Computed values

Crystal	Space group	Case	Functional	Remark	Result
baddeleyite-type hafnium oxide	-	(F_O–Zr_Hf) defect complex, charge state +1, at the O site coordinated by 3 Hf at 2.04–2.14 Å	r2SCAN meta-GGA	-	O QTAIM charge (single atom, 2.0 Å from the defect centre, lower-valued of 2 site types there) -1.36 e; Bader charge on a single O atom at 2.0 Å from the defect centre, the higher of 2 distinct values there -1.30 e; atoms-in-molecules (AIM) charge of one oxygen atom 2.2 Å from the defect's center -1.30 e; atoms-in-molecules (AIM) charge of one oxygen atom 2.4 Å from the defect's center -1.35 e; atoms-in-molecules (AIM) charge of one hafnium atom 2.7 Å from the defect's center 2.65 e; atoms-in-molecules (AIM) charge of one hafnium atom 2.8 Å from the defect's center 2.67 e
two MoSSe layers sliding from AbA BcB to AbA CaC stacking, the top one S-Mo-Se and the bottom one Se-Mo-S from below	-	out-of-plane pressure of 2 GPa, stacking labeled bottom to top, anions in uppercase	rev-vdW-DF2	not checked against measurements	cell parameter a (kept at the isolated-layer value) 3.228 Å; change in the electrostatic potential offset (upper vacuum plateau minus lower) 210.5 mV; switchable out-of-plane polarization P_2D (half the absolute change in dipole per area) 0.932 pC/m; C11 (2D, monolayer) 126.2 N/m; C12 (2D, monolayer) 28.2 N/m
the reaction MoOCl4* → MoCl4* + O* on Si-terminated Mo3Si(110) precovered with 14.8 H per nm²	-	1.35 nm² cell	rev-vdW-DF2	the saddle has no imaginary mode on a rigid slab; the layer rearranges into a higher form than its reference, and a lower one may exist; the saddle is mainly another motion than the bond's breaking	TS Mo···O distance (bond cleavage) 3.20 Å; net Bader charge of the adsorbate at the transition state -2.63 e; zero-point energy correction to the forward activation energy 0.00 eV
pentatitanium trisilicide (Ti₅Si₃)	P6₃/mcm	chlorine trapped by the silicon vacancy, Cl coordination: 9 Ti + 2 Si, vacancy E_f included, Cl ref.: HCl with H₂ evolved, Si ref.: pure element	r2SCAN+rVV10 on rescaled r2SCAN geometries	not checked against measurements	solution energy without ZPE correction 2.19 eV; solution energy including r2SCAN zero-point energy 2.18 eV
elementary step CHCHCCHCCH* + * → CHCCHCCH* + CH* on Ir(100)	-	-	RPBE//rev-vdW-DF2	not checked against measurements	ΔrE for separately adsorbed species -0.18 eV
bare (111)-oriented aluminum surface	-	surface Al atom (bonded to 7 Al, and to Cl and W of the adsorbate; 0.3 Å above the adsorbate-free surface's top heavy atom) beside intact adsorbed WCl5, coverage 0.91 × 10¹⁴ cm⁻²	r2SCAN on r2SCAN+rVV10 geometries	may be in another magnetic state	ground-state QTAIM charge of Al 0.78 e; atoms-in-molecules (AIM) charge on Al with the core vacancy present and its charge counted -0.43 e
amorphous SiO₂ surface with 4.1 fluorine atoms per square nanometer	-	etch step (*O)2SiF2 + COF2(g) → (*O)SiF3 + *OCOF (COF2 breaking the Si-O back bond; once the site has reacted with 1 HF), Si site, starting coordination 2 F (1.56, 1.57 Å) + 2 O (1.60, 1.60 Å), rupture of the 1.60 Å bond, lateral cell area 1.45 nm²	r2SCAN+rVV10	one patch of a glass that a learned potential made; one site of one small amorphous model; the surface is metastable, as it has a lower form	change in surface-normal dipole per cell at the TS vs. the pre-reaction surface (outward positive) 0.12 e Å; outward dipole moment of the cell with the products adsorbed, relative to the unreacted surface -0.05 e Å
gas-phase reaction AlCl₃ + HBr → AlBrCl₂ + HCl	-	-	transition-state theory with Eckart tunneling on ωB97M-V//ωB97X-D3(BJ)	this method missed its lab check on rates; overstated, as the saddle lies below the reactants	log10 of the per-collision reaction probability at 100 °C in the high-pressure limit -2.8; log10 of the per-collision reaction probability at 200 °C in the high-pressure limit -3.0; log10 of the per-collision reaction probability at 300 °C in the high-pressure limit -3.0; log10 of the per-collision reaction probability at 400 °C in the high-pressure limit -3.1
(111) surface of TiN with a full NH overlayer where the next nitrogen layer would lie	-	surface Ti atom (bonded to 2 N, and to 3 O of the adsorbate; 1.4 Å above the adsorbate-free surface's top heavy atom) beside reacted O3 (split into HO2 (with H from the slab, on Ti) and O (on Ti)), coverage 1.08 × 10¹⁴ cm⁻²	r2SCAN ΔSCF on r2SCAN+rVV10 geometries	its lab check passed, but had no case like this; an idealized termination; other products may be lower	Ti 2p3/2 binding energy shift relative to the substrate peak 0.62 eV; initial-state Ti 2p3/2 chemical shift referenced to the substrate signal -1.07 eV; final-state contribution to the Ti 2p3/2 core-level shift relative to the substrate peak 1.69 eV
Σ35 (513)[11-2] symmetric tilt grain boundary in fcc Cu	-	bicrystal model of 40 sites under tension normal to the boundary plane, in-plane strain held at zero, 0 K, min. width 4.4 Å, boundary-to-boundary distance 12 Å, 450 eV basis cutoff	r2SCAN meta-GGA	not checked against measurements; a rearranged structure's, as its atoms slid first; usually a few % past an instability	theoretical tensile strength (peak normal stress) 18.7 GPa
a-InGaO (In:Ga = 1:5)	-	Ga atom (with a share of the trapped electrons; neighbours O at 1.88, 1.88 and 1.93 Å; nearest metal Ga at 2.47 Å; 1.5 Å from the defect) at an O vacancy with one H 2.8 Å away (charge -1; as H on metal; the missing O was bonded to 3 Ga; the metals nearest to the vacant site are Ga at 1.5 Å, Ga at 1.7 Å, Ga at 2.2 Å, Ga at 3.2 Å and Ga at 3.3 Å)	r2SCAN meta-GGA	such values missed their lab check; a learned potential made the glass; metals trap two of the electrons, and in HSE06 such forms are almost never as stable as charge +1	⁷¹Ga quadrupolar coupling constant C_Q -17.7 MHz; asymmetry parameter η of the electric field gradient tensor 0.77
ZnO(101̄0)-supported Ni_4 (clean surface, wurtzite phase)	-	lowest total energy among the structures sampled, no cluster-surface reaction	DFT (PBEsol)	the same calculation in r2SCAN+rVV10 missed its lab check; the flat form isn't level	formation energy per atom relative to the bulk metal 1.74 eV; Eb/n relative to isolated gas-phase atoms (positive = bound) 3.72 eV; fragmentation energy into adsorbed clusters of 2 and 2 atoms 1.48 eV
monoclinic ZrO2	P21/c	Sr on Zr's site next to a vacancy of O, charge +1, spin 1/2, on the O site with 3 Zr at a mean 2.09 Å, about C1 symmetry, nucleus: Zr with 7 O at 2.03 to 2.26 Å, 2.17 Å from the atom with the most spin	r2SCAN on HSE06 geometries	this charge is never the stable one; the isotropic part lacks core polarization; in a test radical the isotropic part was over 25% off the all-electron value	Zr-91 spin-dipolar hyperfine constant A_dip (A∥ = A_iso + 2A_dip) -2.70 MHz
Mg-for-Al substitution at the Σ11 (113) symmetric [11̄0] tilt GB in Al₃Sc (L1_2)	-	Γ = 1/1.11 atoms/nm²	r2SCAN meta-GGA	not checked against measurements	Rice-Wang change in work of separation per solute atom, solute at its most stable site on either fracture surface (negative if embrittling) -0.49 eV; change in the Griffith work of interfacial separation due to the solute (most stable site on either fracture surface) -0.07 J/m^2; free-surface segregation energy ΔE_seg^FS in Al₃Sc, relative to the solute on a substitutional bulk site, for the most stable site on either fracture surface (negative = segregation favored) -0.65 eV
bare β-Si3N4(0001)	-	N atom (bonded to H, C and Si, and to Si of the surface; donating an H bond to N; N-C 1.51 Å, N-Si 2.17 Å, N-surface Si 1.74 Å) of intact adsorbed SiH2(NHtBu)2, coverage 0.67 per nm²	PBEsol ΔSCF on r2SCAN+rVV10 geometries	not checked against measurements; the surface is metastable, as it has a lower form; partly dissociated, with a bond stretched by over 18%; at best metastable, as a reacted form is lower	core-level N 1s binding-energy shift (relative to N bonded to H, C and Si in gaseous SiH2(NHtBu)2) 0.29 eV
amorphous Ga-Zn oxide (Ga:Zn = 1:2)	-	O atom (bonded to 2 Ga and 1 Zn at 1.84 to 1.94 Å), defect-free, quenched sample 5	r2SCAN meta-GGA	such values missed their lab check; a learned potential made the glass	oxygen-17 quadrupolar coupling C_Q 4.99 MHz; asymmetry parameter η of the electric field gradient tensor 0.43